First-principles data

| compound | system | theory | remark | Zr-91 spin-dipolar hyperfine constant A_dip (A∥ = A_iso + 2A_dip) [MHz] |
|---|---|---|---|---|
| monoclinic zirconium oxide | N_O center, charge +2, spin 1/2, on the O site with 3 Zr at a mean 2.09 Å, about C1 symmetry, nucleus: Zr with 7 O at 2.03 to 2.29 Å, 3.12 Å from the atom with the most spin | PBEsol on HSE06 geometries | the isotropic part lacks core polarization | -3.59 |